{"compound": "OH-terminated m-HfO2(-111) (terminal OH: 2.3 nm⁻², bridging OH: 2.3 nm⁻²)", "system": "surface O atom (bonded to H and Hf, and to Al of the adsorbate; 0.3 Å above the adsorbate-free surface's top heavy atom) beside intact adsorbed AlMeCl2, surface coverage 0.76 nm⁻²", "method": "PBEsol ΔSCF on r2SCAN+rVV10 geometries", "remark": "its lab check passed, but had no case like this; a bond of the surface opens", "O 1s binding energy (referenced to the vacuum level of the adsorbate-free surface, calibrated to one measured line) [eV]": 536.95, "binding energy offset of the oxygen 1s photoemission peak from the substrate's own peak [eV]": 1.60}
{"compound": "amorphous In-Ga-Zn-O (In:Ga:Zn = 2:1:3)", "system": "O atom (bonded to 2 In and 2 Zn; 2.60 Å from the defect) at interstitial H (charge +1; as a hydroxyl; nearest metals Zn at 2.4 Å, Zn at 2.4 Å, In at 2.5 Å, In at 2.6 Å and In at 2.7 Å)", "method": "LAK on r2SCAN geometries", "remark": "such values missed their lab check; a learned potential made the glass", "electric quadrupole coupling constant C_Q of the O-17 nucleus [MHz]": -1.95}